First-principles data

## Ni (nickel) [#225], tensile loading in the [110] direction, uniaxial stress state
DFT-PBEsol results
magnetic moment (per 1-atom cell, at 0% tensile strain): 0.62 μB
magnetic moment (per 1-atom cell, at 1% tensile strain): 0.62 μB
magnetic moment (per 1-atom cell, at 2.5% tensile strain): 0.62 μB
magnetic moment (per 1-atom cell, at 5% tensile strain): 0.62 μB
magnetic moment (per 1-atom cell, at 6.2% tensile strain): 0.62 μB
magnetic moment (per 1-atom cell, at 7.5% tensile strain): 0.62 μB